DFT results

hybrid DFT (HSE06) predicts that a Br-for-Ge substitution (Br_Ge) in zinc-blende GeSi in F-43m, no. 216 (ordered approximant, net defect charge +1 e) (remark: rough, as its electronic state depends on the k-points; rough, as an atom is too loosely held to be harmonic) has an on-site force constant of Br (softest direction) of 1.3 eV/Å², an on-site force constant of Br (intermediate direction) of 1.3 eV/Å² and an on-site force constant of Br (stiffest direction) of 1.8 eV/Å².